Simulation summary

cubic Pb (Im$\bar{3}$m) | DFT (LDA) (remark: doubtful) | total energy with respect to the face-centered cubic phase: 41.53 meV per atom